DFT results

DFT (PBEsol) run on ordered Hg0.5Cd0.5S in P3m1, #156 (remark: without LO-TO splitting) finished: top zone-centre optical mode = 290 cm⁻¹
PET-OMAD-S (machine-learned potential) run on ScAg2 in I4/mmm (remark: without LO-TO splitting) finished: top zone-centre optical mode = 223 cm⁻¹
PET-OMat-S (machine-learned potential) run on SrBi2O6 in P-31m, on the lattice of SrSb2O6 (remark: without LO-TO splitting) finished: top zone-centre optical mode = 613 cm⁻¹
DFT (PBEsol) run on Bi2Mg2Sr in P-3m1, #164 (remark: without LO-TO splitting) finished: top zone-centre optical mode = 227 cm⁻¹